formula  case  theory  remark  Rh 3d5/2 core-level binding energy relative to EF (calibrated against one experimental peak) [eV]  XPS chemical shift of Rh 3d5/2 from the substrate component [eV]  initial-state part of BE(Rh 3d5/2) − BE(substrate Rh 3d5/2) [eV]  core-hole screening contribution to the Rh 3d5/2 BE shift relative to the substrate signal [eV]
clean (111) surface of rhodium  surface Rh atom (bonded to 9 Rh, and to Cl of the adsorbate; level with the adsorbate-free surface's top heavy atom; one of 6 alike) beside reacted SOCl2 (split into OS (on Rh) and 2 × Cl (on Rh)), adsorbed at a surface density of 1.01 × 10¹⁴ per cm²  r2SCAN ΔSCF on r2SCAN+rVV10 geometries  other products may be lower  306.85  -0.37  -0.42  0.05